DFT results

With r²SCAN+rVV10, we obtain for CF4 adsorbed on fluorinated rutile TiO2(110), with 5.2 terminal F and 5.2 bridging F per nm² (coverage 0.87 per nm², intact) (remark: not checked against measurements; depends on the slab's thickness; the surface is metastable, as it has a lower form) an adsorption energy E_ads (negative = exothermic) of -0.22 eV.
Calculations on Al on Si's site next to Be on Si's site in 4H-SiC (space group P63mc) (4H polytype, charge -1, spin 1, on the hexagonal site of Si and the hexagonal site of Si, about C1 symmetry, nucleus: Al with 4 C at 1.96 to 2.01 Å, part of the defect, 3.63 Å from the atom with the most spin) with DD-PBE0 on HSE06 geometries (remark: the ground state is unsure; rough, as it's sensitive to the k-mesh; the isotropic part lacks core polarization) yield a ²⁷Al isotropic hyperfine coupling constant of -9.66 MHz and a ²⁷Al anisotropic hyperfine constant b (A∥ = a + 2b) of 4.59 MHz.
Calculations on the etch step (*O)SiF3 + H2O(g) + H2O(g) → *OH + H2O(g) + SiF3(OH)(g) (H2O breaking the last Si-O back bond, with a second H2O as the proton's relay; once the site has reacted with 2 HF) on hydroxylated (101) face of α-cristobalite (SiO2) bearing 4.9 Q³ silanols per nm² (1.63 nm² surface cell) with rev-vdW-DF2//r²SCAN+rVV10 (remark: r2SCAN+rVV10 missed its lab check on barriers; a higher saddle may lie on the way; the saddle covers only a later part of the step) yield an activation energy from the adsorbed state of 1.07 eV, an ETS (relative to separated reactants) of -0.33 eV and an overall activation energy (maximum energy rise from any state to any later state, desorption included) of 1.53 eV.
Calculations on the reaction AsH2* + H* → AsH* + H2(g) (elimination from an adsorbed fragment; the group's H leaves with the other site's H) at two bonded surface atoms (Ga-AsH2 and P-H) on otherwise clean GaP(110) (1.25 nm² supercell) with transition-state theory on HSE06-D3(BJ)//r²SCAN+rVV10 (remark: not checked against measurements; a lower path may exist) yield a barrier-crossing rate constant at 400 °C expressed as log10(k/s⁻¹) of -1.9, a barrier-crossing rate constant at 550 °C expressed as log10(k/s⁻¹) of 0.8 and a barrier-crossing rate constant at 700 °C expressed as log10(k/s⁻¹) of 2.6.
Calculations on a surface O atom (bonded to 2 H and Zn; donating an H bond to O; 0.7 Å above the adsorbate-free surface's top heavy atom) beside reacted SiH3(NiPr2) (split into C6H16NSi (on O) and H (on Zn)) on hydroxylated (0001) surface of wurtzite ZnO with 5.6 bridging OH groups per nm² (adsorbed at a surface density of 0.92 × 10¹⁴ per cm²) with r²SCAN+rVV10 (remark: the slab has an unscreened polarization field; other products may be lower) yield a shortest O–H bond of 0.98 Å, a d_max(O–H) of 1.01 Å, an oxygen–zinc bond length of 2.09 Å and a H···A contact length of the donated hydrogen bond (A = O) of 1.63 Å.
Calculations on an In atom (bonded to 4 O; to 5 O without the defect; 3.33 Å from the defect) at interstitial H (charge -1; as a hydroxyl; nearest metals In at 2.6 Å, In at 3.0 Å, In at 3.0 Å, In at 3.3 Å and In at 3.3 Å) in amorphous In-Zn oxide (In:Zn = 5:1) with HSE06 on r²SCAN geometries (remark: such values missed their lab check, which had only other elements; a learned potential made the glass; the structure isn't a minimum in HSE06; it may ionize in a larger cell; metals trap two of the electrons, and in HSE06 such forms are almost never as stable as charge +1; includes a lasting rearrangement of the glass) yield a ¹¹⁵In quadrupolar coupling constant C_Q of -282 MHz.
Calculations on a free-standing (001) slab of polar orthorhombic (Pca21) ZrO2 with 6 cation layers (c-axis polarization, (1×2) surface cell, passivated with 2 OH⁻ at the positive polar face and 2 H⁺ at the negative polar face, 1 Y on Zr sites plus 1 H interstitials in a 53 Å² cell, dopants in the top cation layer at the negative polar face) with LDA on r²SCAN+rVV10 geometries (remark: not checked against measurements) yield an E_sol (bixbyite Y2O3 and H2O consumed, monoclinic ZrO2 released) of -1.747 eV per Y.
Calculations on a complex of silicon replacing aluminum and an aluminum vacancy defect in 2H-aluminum nitride (spin magnetic moments of 3 and 2 μB in charge states +1 and 0, respectively) with DD-r²SCAN (remark: the spin is unsure; such barriers missed their lab check, and real ones can be far lower) yield a ΔEb for h⁺ capture (Marcus), initial charge state 0 of 0.50 eV.
With transition-state theory on rev-vdW-DF2//r²SCAN+rVV10, we obtain for the reaction O-AlMeCl* + H2O → O-AlCl(OH)* + CH4 (co-reactant's ligand exchange; following O-H* + AlMe2Cl → O-AlMeCl* + CH4; the grafted Al is bonded to one O and one OH of the surface) on a-HfO2 surface with an areal OH density of 6.7 × 10¹⁴ cm⁻² (1.19 nm² supercell) (remark: r2SCAN+rVV10 missed its lab check on barriers; one patch of a glass that a learned potential made; the barrier may be largely the molecule's release from another site) a lg(k/s⁻¹) for passage over the barrier from the adsorbed state at 300 °C of 4.4 and a lg(k/s⁻¹) for passage over the barrier from the adsorbed state at 400 °C of 5.5.
With optB88-vdW//rev-vdW-DF2, we obtain for SiH2Cl2* scission to SiH2Cl* + Cl* over Ni-terminated δ-phase Ni2Si (100) (lattice axes b < a < c) carrying 5.7 preadsorbed CO per nm² (surface cell area 1.05 nm²) (remark: the same calculation in rev-vdW-DF2 missed its lab check on clean surfaces' barriers; the barrier may be too high, as the path starts above the reactants' lowest state; the saddle has no imaginary mode on a rigid slab; the layer rearranges into a higher form than its reference, and a lower one may exist; the barrier may be too low, as DFT didn't follow the whole path) a transition-state energy relative to the gas-phase reactant of -0.36 eV and a transition-state energy relative to that on the clean surface, both referenced to the gas phase of 0.77 eV.
With r²SCAN on HSE06 geometries, we obtain for a complex of the hydrogen interstitial and the hydrogen interstitial in zirconium silicate (space group I41/amd) (charge -1, spin 1/2, about C1 symmetry, nucleus: O with 1 Si at 1.61 Å and 2 Zr at 2.22 to 2.23 Å, 2.23 Å from the atom with the most spin) (remark: this charge is never the stable one; in a test radical the isotropic part was over 25% off the all-electron value) an isotropic hyperfine parameter a for ¹⁷O of 0.66 MHz and a ¹⁷O anisotropic HFCC A_aniso (A∥ = A_iso + 2A_aniso) of -0.71 MHz.
With r2SCAN, we obtain for polar orthorhombic (Pca21) ZrO2 with C on 1.56% of the anion sites and compensating vacancies on 1.56% of the O sites (stress-free, Zr32CO62 cell) (remark: not checked against measurements) a mean optical dielectric constant of 5.18.
With PBEsol ΔSCF on HSE06 geometries, we obtain for an O atom (bonded to 1 Zn at 2.03 Å and 2 In at 2.09 to 2.10 Å; 2.6 Å from the defect's centre; 3.1 Å into the amorphous InGaZnO4 from the interface) at a Ga vacancy with added H (charge 0; 1.3 Å into the amorphous InGaZnO4 from the interface) in a stack of amorphous InGaZnO4 capped with amorphous SiO2 (model no. 2) (remark: atoms' shifts narrowly missed their lab check; one small model of the interface; includes a wider rearrangement of the stack; atoms move off their sites) a change in the same atom's O 1s binding energy on introducing the defect of -0.29 eV, a contribution of initial-state effects to the oxygen 1s XPS shift compared with the same atom without the defect of 0.06 eV and a contribution of final-state screening to the oxygen 1s XPS shift compared with the same atom without the defect of -0.35 eV.
With HSE06, we obtain for C on O's site next to La on Al's site in α-Al2O3 (space group R-3c) (charge -1, spin 1/2, about C1 symmetry, nucleus: La with 7 O at 2.15 to 3.03 Å and 1 C at 2.32 Å, part of the defect, 2.32 Å from the atom with the most spin) (remark: the isotropic part lacks core polarization) a smallest-magnitude principal value of the ¹³⁹La hyperfine tensor of 490 MHz, a lanthanum-139 principal hyperfine constant A2 (second largest in magnitude) of 494 MHz and an eigenvalue of the ¹³⁹La hyperfine interaction tensor with the largest absolute value of 671 MHz.
With transition-state theory with Eckart tunneling on PW6B95-D3(BJ)//ωB97X-D3(BJ), we obtain for the exchange reaction NiHCl(g) + SiH4(g) → NiH2(g) + SiH3Cl(g) (remark: not checked against measurements) a log10 of the high-pressure-limit rate constant (cm³ molecule⁻¹ s⁻¹) at 100 °C of -18.9, a log10 of the high-pressure-limit rate constant (cm³ molecule⁻¹ s⁻¹) at 200 °C of -17.5, a log10 of the high-pressure-limit rate constant (cm³ molecule⁻¹ s⁻¹) at 300 °C of -16.5 and a log10 of the high-pressure-limit rate constant (cm³ molecule⁻¹ s⁻¹) at 400 °C of -15.8.
With RPBE on rescaled r²SCAN geometries, we obtain for an unsupported nanowire of diameter 0.59 nm with its axis along [100], made of OsAl (space group Pm-3m) (6-atom Al3Os3 repeat unit, axial transport at 300 K) (remark: not checked against measurements; its moments gain little, and may vanish with more k-points) a ballistic conductance at E − EF = -0.2 eV of 4.75 G₀, a ballistic conductance at E − EF = -0.1 eV of 5.40 G₀, a ballistic conductance at E − EF = +0.1 eV of 3.96 G₀ and a ballistic conductance at E − EF = +0.2 eV of 3.18 G₀.